ZrTiO2 (P321) by DFT (r2SCAN) → ρ_calc 6.096 g/cm^3, average nearest-neighbour interatomic distance 2.100 Å, unit-cell parameter a 5.147 Å, c-axis lattice parameter 6.094 Å, mean Ti–neighbor distance (3 nearest neighbors) 2.129 Å, mean Zr–neighbor distance (3 nearest neighbors) 2.159 Å
HfV3CN3 (Amm2, no. 38) by DFT (r2SCAN) → ρ_calc 8.361 g/cm^3, average nearest-neighbour interatomic distance 2.065 Å, unit-cell parameter a 3.007 Å, b lattice parameter 5.970 Å, c-axis lattice parameter 8.526 Å, mean V-site bond distance (CN = 6) 2.112 Å
SbGa2Al2N5 (R3m, no. 160) by DFT (r2SCAN) → ρ_calc 5.353 g/cm^3, average nearest-neighbour interatomic distance 1.945 Å, unit-cell parameter a 3.154 Å, c-axis lattice parameter 41.62 Å, mean Sb-site bond distance (CN = 4) 2.271 Å
W2CoIr3 (R-3m, no. 166) by DFT (PBEsol) (remark: not the ground state) → ρ_calc 19.43 g/cm^3, average nearest-neighbour interatomic distance 2.539 Å, unit-cell parameter a 5.080 Å, c-axis lattice parameter 11.51 Å, mean W-site bond distance (CN = 16) 2.937 Å
ScLiGa2 (R-3m, no. 166) by DFT (r2SCAN) → ρ_calc 4.531 g/cm^3, average nearest-neighbour interatomic distance 2.619 Å, unit-cell parameter a 4.207 Å, c-axis lattice parameter 13.72 Å, mean Li-site bond distance (CN = 6) 2.517 Å
TaRhPb (F-43m, no. 216) by DFT (r2SCAN) → ρ_calc 13.39 g/cm^3, average nearest-neighbour interatomic distance 2.704 Å, unit-cell parameter a 6.246 Å, mean Pb-site bond distance (CN = 4) 2.704 Å
AgCoSeS (Cm, no. 8) by DFT (r2SCAN) → ρ_calc 6.219 g/cm^3, average nearest-neighbour interatomic distance 2.308 Å, unit-cell parameter a 5.953 Å, b lattice parameter 10.30 Å, c-axis lattice parameter 7.524 Å, angle β between the conventional lattice vectors a and c 105.3 deg
In4Sb3Bi (P-43m, no. 215), (001) in-plane biaxial strain of +4.5% by DFT (r2SCAN) → ρ_calc 5.737 g/cm^3, average nearest-neighbour interatomic distance 2.894 Å, distance from indium to the closest atom in its first coordination shell 2.886 Å, distance from indium to the furthest atom in its first coordination sphere 2.939 Å, strain perpendicular to the (001) plane -5.051 %
BaCaAs12 (Pm, no. 6) by DFT (r2SCAN) → ρ_calc 5.156 g/cm^3, average nearest-neighbour interatomic distance 2.583 Å, unit-cell parameter a 6.738 Å, b lattice parameter 4.927 Å, c-axis lattice parameter 10.94 Å, angle β between the conventional lattice vectors a and c 107.3 deg
Ta3Be2 (P4/mbm, no. 127) by DFT (PBEsol) → ρ_calc 13.47 g/cm^3, average nearest-neighbour interatomic distance 2.358 Å, unit-cell parameter a 6.459 Å, c-axis lattice parameter 3.315 Å, mean radius of the first coordination shell around the beryllium site 2.081 Å [measured: density 13.27 g/cm³ (X-ray density), a = 6.5, c = 3.32 Å (U3Si2 type)]
ScTiP2 (R-3m, no. 166) by DFT (r2SCAN) → ρ_calc 3.790 g/cm^3, average nearest-neighbour interatomic distance 2.545 Å, unit-cell parameter a 3.622 Å, c-axis lattice parameter 17.91 Å, mean Ti-site bond distance (CN = 6) 2.520 Å
ScTa2Zn6 (P6/mmm, no. 191) by DFT (r2SCAN) → ρ_calc 9.507 g/cm^3, average nearest-neighbour interatomic distance 2.565 Å, unit-cell parameter a 7.354 Å, c-axis lattice parameter 2.980 Å, mean Ta-site bond distance (CN = 14) 2.878 Å